Simulation summary

At the PET-MAD-S 1.6 (machine-learned potential) level, LaCo<sub>2</sub>B<sub>2</sub> (space group I4/mmm, no. 139) (+3% axial strain in the [001] direction) shows a total energy per atom referenced to zero strain of 6.635 meV/atom and a uniaxial stress σ (positive in tension) of 5.296 GPa. According to rVV10, C₁₂H₈AuN₅O₃ (space group C2) (+1.5% biaxial strain in the (001) plane, other dimensions held) has a total energy per atom referenced to zero strain of 0.724 meV/atom and a direction-averaged in-plane stress σ<sub>ip</sub> (positive for tension) of 0.610 GPa. According to PET-MAD-S 1.6+D3(BJ) (machine-learned potential), Na<sub>2</sub>LiCa<sub>6</sub>N<sub>3</sub>Se<sub>3</sub> (space group C2/m, no. 12) (-1.5% isotropic strain within the (100) plane) has a total energy per atom referenced to zero strain of 3.857 meV/atom and a direction-averaged in-plane stress σ<sub>ip</sub> (positive for tension) of -2.196 GPa. At the rVV10 level, C<sub>7</sub>H<sub>3</sub>ClN<sub>2</sub>O<sub>2</sub> (space group P-1, no. 2) (+2.25% biaxial strain parallel to (001), zero out-of-plane strain) shows a total energy per atom referenced to zero strain of 0.895 meV/atom and a direction-averaged in-plane stress σ<sub>ip</sub> (positive for tension) of 0.468 GPa. According to MACE-MPA-0 (machine-learned potential), ScNi4Zn (space group F-43m) (+0.75% biaxial strain in the (001) plane) has a total energy per atom referenced to zero strain of 0.868 meV/atom and a direction-averaged in-plane stress σ<sub>ip</sub> (positive for tension) of 1.417 GPa. According to r2SCAN+D3(BJ), molybdenum diselenide (MoSe<sub>2</sub>) (space group P2<sub>1</sub>/m, no. 11) (-1.2% isotropic strain within the (001) plane) has a total energy per atom referenced to zero strain of 4.085 meV/atom and a direction-averaged in-plane stress σ<sub>ip</sub> (positive for tension) of -2.506 GPa. At the PET-MAD-S 1.6+D3(BJ) (machine-learned potential) level, InGa<sub>5</sub>P<sub>2</sub>Sb<sub>4</sub> (space group P3m1, no. 156) (+1.5% isotropic strain within the (0001) plane) shows a total energy per atom referenced to zero strain of 4.341 meV/atom and a direction-averaged in-plane stress σ<sub>ip</sub> (positive for tension) of 1.714 GPa. According to PET-MAD-S 1.6 (machine-learned potential), ilmenite-type zinc metasilicate (space group R-3, no. 148) (+2% isotropic strain within the (10-10) plane) has a total energy per atom referenced to zero strain of 7.671 meV/atom and a direction-averaged in-plane stress σ<sub>ip</sub> (positive for tension) of 6.253 GPa. At the r²SCAN level, Au<sub>7</sub>Cu<sub>2</sub>In<sub>2</sub> (space group Immm, no. 71) (+3% biaxial strain parallel to (001), zero out-of-plane strain) (remark: doubtful) shows a total energy per atom referenced to zero strain of 23.29 meV/atom. At the MACE-MPA-0 (machine-learned potential) level, MnCo3Ga2 (space group P-3m1) (+2.4% uniaxial strain along [1-100]) shows a total energy per atom referenced to zero strain of 4.565 meV/atom and a uniaxial stress σ (positive in tension) of 4.911 GPa. According to EAM (force field), Ti<sub>2</sub>Cu<sub>3</sub>Ag<sub>3</sub> (space group Pmm2, no. 25) (+2.4% isotropic strain within the (001) plane) has a total energy per atom referenced to zero strain of 8.161 meV/atom and a direction-averaged in-plane stress σ<sub>ip</sub> (positive for tension) of 3.363 GPa. According to PET-OMat-S (machine-learned potential), CaLa<sub>2</sub>Ag<sub>6</sub> (space group P6/mmm, no. 191) (-0.8% axial strain in the [11-20] direction) has a total energy per atom referenced to zero strain of 0.244 meV/atom and a uniaxial stress σ (positive in tension) of -0.366 GPa. According to MACE-MPA-0 (machine-learned potential), MnFeCo<sub>4</sub>Ga<sub>2</sub> (space group R3m, no. 160) (+3.6% biaxial strain parallel to (11-20), zero out-of-plane strain) has a total energy per atom referenced to zero strain of 36.83 meV/atom and a direction-averaged in-plane stress σ<sub>ip</sub> (positive for tension) of 12.50 GPa. According to GGA-PBEsol, ordered Cd<sub>0.5</sub>Hg<sub>0.5</sub>S (space group Pna2<sub>1</sub>, no. 33) (+1.5% biaxial strain parallel to (001), zero out-of-plane strain) has a total energy per atom referenced to zero strain of 4.653 meV/atom and a direction-averaged in-plane stress σ<sub>ip</sub> (positive for tension) of 1.928 GPa. According to MACE-MPA-0 (machine-learned potential), Ba2AgAu4Sb3 (space group P-4m2) (+0.75% uniaxial strain along [110]) has a total energy per atom referenced to zero strain of 0.122 meV/atom and a uniaxial stress σ (positive in tension) of 0.198 GPa. According to SevenNet-l3i5 (machine-learned potential), Rh<sub>3</sub>Co (space group Pm-3m, no. 221) (-0.75% axial strain in the [110] direction) has a total energy per atom referenced to zero strain of 0.694 meV/atom and a uniaxial stress σ (positive in tension) of -2.257 GPa.